Simulation summary

| Crystal | Symmetry | System | Method | Remark | Static ε$_{r}$ |
|---|---|---|---|---|---|
| tetragonal InGa$_{2}$Al$_{2}$P$_{5}$ | #119 | -1.5% biaxial strain parallel to (001) | GGA-PBEsol | doubtful | 12.1 |
| orthorhombic CsMg$_{3}$CdP$_{3}$ | #25 | - | GGA-PBEsol | - | 14.7 |
| rhombohedral Sr$_{3}$Ga$_{2}$O$_{6}$ | #167 | - | GGA-PBEsol | - | 13.6 |
| tetragonal Rb$_{2}$TeCl$_{4}$I$_{2}$ | #87 | - | GGA-PBEsol | - | 8.0 |
| hexagonal Ba$_{4}$Ta$_{2}$O$_{9}$ | #176 | uniaxially strained by +1.2% along [1$\bar{1}$00] | GGA-PBEsol | - | 18.3 |
| tetragonal CuGaSiTe$_{4}$ | #82 | - | GGA-PBEsol | doubtful | 14.4 |
| tetragonal HfTiS$_{4}$ | #82 | - | GGA-PBEsol | - | 9.1 |
| CuBiO2 | P63/mmc | - | GGA-PBEsol | doubtful | 52.7 |
| tetragonal ZrTiPt$_{2}$Si$_{2}$ | #115 | - | GGA-PBEsol | doubtful | 21.9 |
| cubic Cs$_{2}$GeF$_{6}$ | #225 | - | GGA-PBEsol | - | 6.0 |
| alpha-UH2O4 | - | - | r²SCAN | - | 9.4 |
| orthorhombic HgB$_{4}$O$_{7}$ | #63 | - | GGA-PBEsol | - | 9.6 |
| orthorhombic K$_{2}$S$_{3}$ | #36 | uniaxially strained by +1.6% along [100] | GGA-PBEsol | - | 7.7 |
| K2InBiI6 | R3 | - | r²SCAN | - | 18.7 |
| orthorhombic GeSiO$_{4}$ | #20 | +1% biaxial strain parallel to (010) | GGA-PBEsol | - | 4.8 |
| trigonal CsPdO$_{6}$Br | #149 | - | GGA-PBEsol | - | 8.9 |